Computed values

Crystal, Symmetry, Method, Remark, ΔE_mix vs. P4/mmm Sr2TiSnO6 and P4/mmm Ca2TiSnO6 [meV per atom]
SrCaTiSnO6, Pmmm, DFT (PBE), doubtful: the cell and its end members may not have kept one structure, 1.126